Simulation summary

WC run on SnSi4C3Ge2 (space group P3m1) finished: density of states within about 0.4 eV of the Fermi energy = 0.133 states/eV per atom
r²SCAN+rVV10 run on NaYbS2 (space group R-3m), neutral Xe interstitial, 28-atom cell, from the pure elements (remark: doubtful: it includes the strain energy of another functional's geometry) finished: formation enthalpy = 5.69 eV
DFT (PBEsol) run on scheelite strontium tungstate, neutral vacancy on the Sr sublattice, 24-atom cell, μi = μi(pure element) (remark: doubtful: it includes the strain energy of another functional's geometry) finished: formation enthalpy = 11.21 eV
DFT-LDA run on NbSi3C4 (space group P3m1), neutral Si vacancy (site 3 of 3), 32-atom cell finished: density of states within about 0.4 eV of the Fermi energy = 0.291 states/eV per atom
WC run on Tl3AsSeS2 (space group Cm) (remark: doubtful: the cell and its end members may not have kept one structure) finished: enthalpy of mixing ΔH_mix from the R3m end members Tl3AsS3 and Tl3AsSe3 = -0.147 meV atom⁻¹
DFT (PBEsol) run on GaSi5N8 (space group Pm), pair in the close arrangement finished: calculated largest gap near EF = 3.990 eV, calculated gap between the highest occupied and lowest unoccupied levels = 0.000 eV
DFT (PBE) run on (010)-oriented Sn2Si3CGe4 surface (space group Cm), film 7.8 angstroms in thickness finished: surface energy per unit area = 0.61 J/m²
DFT (PBE) run on (0001)-oriented GaSr3N3 surface (space group P63/m), film 5.4 angstroms in thickness finished: EA = 2.38 eV